{"compound": "Fe5Co2Pt", "space_group": "R3m", "system": "+1.5% biaxial strain in the (0001) plane", "method": "EAM (force field)", "energy relative to the unstrained cell [meV/atom]": 6.816, "mean in-plane stress, positive in tension [GPa]": 6.174}
{"compound": "rhombohedral Ge₆SnSe₈", "space_group": "R-3", "system": "+2.4% shear strain between [1-100] and [0001]", "method": "rev-vdW-DF2", "energy relative to the unstrained cell [meV/atom]": 0.249, "shear stress [GPa]": 0.137}
{"compound": "tetragonal BaCu₂P₂", "space_group": "I4/mmm", "system": "+3.6% biaxial strain in the (100) plane, other dimensions held", "method": "PET-OMat-S (machine-learned potential)", "energy relative to the unstrained cell [meV/atom]": 22.13, "mean in-plane stress, positive in tension [GPa]": 4.758}
{"compound": "M-type LuTaO₄", "space_group": "C2/c", "system": "-1% biaxial strain in the (001) plane", "method": "PET-OMat-S (machine-learned potential)", "energy relative to the unstrained cell [meV/atom]": 1.935, "mean in-plane stress, positive in tension [GPa]": -2.594}